Simulation summary

clean rutile SnO2(110), ordered monolayer of the amine C8H19N (R-NH2 → RNH2*, R = octyl); r²SCAN+rVV10 on rev-vdW-DF2 geometries (remark: not checked against measurements; sensitive to the slab's thickness; a small difference, which magnifies errors; at one density or more, not every molecule is bonded to the surface); grafting energy per additional molecule between grafting densities of 3.11 and 4.66 nm⁻² (negative = favourable): -0.8 eV